DFT results

Y2GeTe7 in Cmmm
functional: r2SCAN+D4
LSPR quality factor −ε′/ε″ (λ = 633 nm): 0.04
reflectance (633 nm): 54 %
integrated solar absorptance A_sol of an optically flat surface: 42 %
daylight transmittance at a film thickness of 10 nm: 41 %

Bi2Ti2PoS4 in P-6m2
functional: r2SCAN+D4
LSPR quality factor −ε′/ε″ (λ = 633 nm): 0.02
reflectance (633 nm): 52 %
integrated solar absorptance A_sol of an optically flat surface: 38 %
daylight transmittance at a film thickness of 10 nm: 30 %

ScHBr in R-3m
functional: r2SCAN+rVV10
LSPR quality factor −ε′/ε″ (λ = 633 nm): 0.00
reflectance (633 nm): 33 %

ZnCsSbTe3 in Cmcm
functional: r2SCAN+rVV10
LSPR quality factor −ε′/ε″ (λ = 633 nm): 0.00
reflectance (633 nm): 42 %
daylight transmittance at a film thickness of 10 nm: 35 %
polarised reflectance contrast ΔR at 633 nm: 14 points